First-principles data

- SnNbZr₂S₈ in No. 10: rVV10 mean density of states in a window of roughly ±0.4 eV centred on EF 0.284 states/eV per atom, VRH shear modulus G 22.96 GPa, E_VRH 57.32 GPa, polycrystalline Poisson's ratio ν (Hill average) 0.248
- GaNi₇As₂ in No. 139, +1% biaxial strain in the (001) plane: PBEsol mean density of states in a window of roughly ±0.2 eV centred on EF 0.504 states/eV per atom, elastic strain energy 1.336 meV/atom, mean in-plane normal stress in the tension-positive convention 1.367 GPa